SrSnO2 in Pc by r2SCAN => E$_{form}$ -2.19 eV per atom
Sr$_{2}$AuP in Fm-3m by HSE06 => E$_{form}$ -0.92 eV per atom
VCoSi in P-62m by r2SCAN => E$_{form}$ -0.50 eV per atom
NaInGeSiAs$_{4}$ in I-4 by r2SCAN+rVV10 => E$_{form}$ -0.16 eV per atom
NdCuO$_{3}$ in Pnma by r2SCAN+U => E$_{form}$ -2.21 eV per atom
Ca$_{4}$AcIr in I4/m by r2SCAN => E$_{form}$ -0.28 eV per atom
In$_{3}$SnSi$_{4}$O$_{14}$ in P2 by r2SCAN => E$_{form}$ -2.43 eV per atom
Cs$_{2}$ZnTiO$_{4}$ in P2$_{1}$ by r2SCAN => E$_{form}$ -2.37 eV per atom
CuBeAuSnTe4 in I-4 by HSE06+D3 => E$_{form}$ -0.19 eV per atom
Sr$_{2}$Rh$_{3}$Ir$_{2}$B$_{4}$ in Cmmm by r2SCAN => E$_{form}$ -0.64 eV per atom
TaFeB$_{3}$ in Cmcm by r2SCAN => E$_{form}$ -0.53 eV per atom
In$_{3}$S$_{4}$ in I-43d by r2SCAN => E$_{form}$ -0.59 eV per atom
NaDyS$_{2}$ in R-3m by r2SCAN+rVV10 => E$_{form}$ -2.16 eV per atom
MgCd4Se5 in I-4 by r2SCAN+rVV10 => E$_{form}$ -0.87 eV per atom
Ag$_{3}$TaTe$_{4}$ in P-43m by r2SCAN => E$_{form}$ -0.27 eV per atom
SrCo$_{2}$Ga$_{3}$Al$_{6}$ in P6/mmm by r2SCAN => E$_{form}$ -0.36 eV per atom
Ba16CuZn3Ga4N16 in P-1 by optB86b-vdW => E$_{form}$ -0.62 eV per atom
YCu2O4 in C2/c by r2SCAN+U => E$_{form}$ -1.93 eV per atom
Ca$_{3}$Mg$_{6}$Si$_{5}$ in P6$_{3}$/m by r2SCAN => E$_{form}$ -0.36 eV per atom
MgHf$_{3}$N$_{4}$ in Pm-3m by r2SCAN => E$_{form}$ -1.83 eV per atom
TiCo6Ga5 in Cmmm by r2SCAN => E$_{form}$ -0.29 eV per atom
YNi$_{4}$B in P6/mmm by PBEsol => E$_{form}$ -0.51 eV per atom
Sr$_{2}$BiBr in R-3m by r2SCAN+rVV10 => E$_{form}$ -1.59 eV per atom
Nb2Ge in Fddd by r2SCAN => E$_{form}$ -0.41 eV per atom